Simulation summary

Crystal & Space group & Method & Near-Fermi-level density of states (DOS, window half-width ≈ 0.2 eV) [states/eV per atom] & Near-E$_F$ spin polarization [%] & Largest single-site spin moment (m$_{max}$) [μB] \\
\hline
Ti$_2$W$_2$Co$_5$Ni intermetallic & P4/mmm, no. 123 & PBE & 0.956 & 9.68 & 1.365 \\